Computed values

Compound  Space group  System  Theory  Remark  Specific surface energy [J/m2]
Ti3Ni3GeSi2(10-10)  P-62m, hexagonal  21.0 Å thick layer  LDA  doubtful: it includes the strain energy of another functional's geometry  3.04
Rb2NaIrCl6  P-3m1  (11-20) surface, 7.0 Å film  PBEsol  -  0.14